With r2SCAN+rVV10, we obtain for the etch step (*Si)GeCl3 + *Si-Cl → *Si-*Si + GeCl4(g), where the two that stay were already bonded before the step (GeCl4 leaving, with a neighbour's Cl; once the site has reacted with 2 HCl) on Si0.5Ge0.5(100)-(2×1), with one Cl on each dimer atom (at the Ge that starts bonded to Cl at 2.15, Cl at 2.16, Cl at 2.16 and Si at 2.45 Å, whose 2.45 Å bond breaks, 1.22 nm² cell) (remark: includes the strain of a crowded layer; one random arrangement of the alloy; the saddle covers only part of the step) a Ge-Cl distance at the transition state (a bond that the reaction forms) of 2.47 Å, a Si-Cl distance at the transition state (a bond that the reaction breaks) of 2.22 Å and a Ge-Si distance at the transition state (a bond that the reaction breaks) of 4.84 Å.
Calculations on the etch step (*Ge)GeH2(OH) + HCl(g) → *GeH + GeH2Cl(OH)(g) (HCl breaking the last Ge-Ge back bond) on (111) surface of germanium with every outermost atom terminated by a single hydrogen atom (cell area 1.25 nm²) with r2SCAN+rVV10 yield a Ge-Cl distance at the transition state (a bond that the reaction forms) of 2.75 Å, a Ge-H distance at the transition state (a bond that the reaction forms) of 1.81 Å, a Cl-H distance at the transition state (a bond that the reaction breaks) of 1.86 Å, a Ge-Ge distance at the transition state (a bond that the reaction breaks) of 2.83 Å and a lower bound on the transition state's imaginary frequency of 603 cm-1.